Calculated properties

O adatom on the Ir(111) surface with an initial CN areal density of 6.8 nm⁻², A = 1.03 nm²
functional: rev-vdW-DF2
remark: the layer rearranges into a higher form than its reference, and a lower one may exist; the search may have missed a lower arrangement of the layer
net Bader charge on the adsorbate: -0.70 e
work function change on adsorption: 0.81 eV
highest harmonic wavenumber of the adsorbate: 521 cm-1

CHC on C-precovered Rh(111) (4.0 C/nm²), A = 1.01 nm²
functional: rev-vdW-DF2
net Bader charge on the adsorbate: -0.38 e
work function change on adsorption: -0.29 eV
highest harmonic wavenumber of the adsorbate: 3158 cm-1

Mo(N(CH3)2)4 adsorbed on Mo(321) precovered with 5.4 CH3 per nm², 1.67 nm² cell
functional: rev-vdW-DF2
remark: the layer rearranges into a higher form than its reference, and a lower one may exist; the search may have missed a lower arrangement of the layer
net Bader charge on the adsorbate: -0.77 e
work function change on adsorption: -0.31 eV
highest harmonic wavenumber of the adsorbate: 3116 cm-1

HCOO adsorbed on the (101̄5) surface of ruthenium precovered with 1.2 dmbd per nm², 1.69 nm² cell, dmbd: 2,3-dimethylbutadiene
functional: rev-vdW-DF2
net Bader charge on the adsorbate: -0.62 e
work function change on adsorption: -0.06 eV
highest harmonic wavenumber of the adsorbate: 2949 cm-1